First-principles data

Formula, Space group, Functional, Result
Ge3SiO8, "P3221, #154", r2SCAN, occupation n_4s per Ge atom 0.5; mean energy of the filled germanium 4s states measured from the valence band edge -7.44 eV; occupation n_4p per Ge atom 1.0; mean energy of the filled germanium 4p states measured from the valence band edge -3.96 eV; occupation n_3p per Si atom 0.9; mean energy of the filled silicon 3p states measured from the valence band edge -3.90 eV
Fe2CoPdPt4, "P4mm, #99", r2SCAN, PDOS(EF) of iron 3d orbitals per eV per atom of Fe 0.81; PDOS(EF) of cobalt 3d orbitals per eV per atom of Co 1.34; PDOS(EF) of palladium 4d orbitals per eV per atom of Pd 0.63; PDOS(EF) of platinum 5d orbitals per eV per atom of Pt 0.37
EuNpO4, "R-3m, #166", r2SCAN+U, density of electronic states at εF 0.21 per eV per atom
KCrP2Se5S2, "C2, #5", r2SCAN+rVV10, energy above the convex hull 8 meV atom⁻¹; atomization energy per atom 3.42 eV per atom; theoretical density 3.52 g/cm3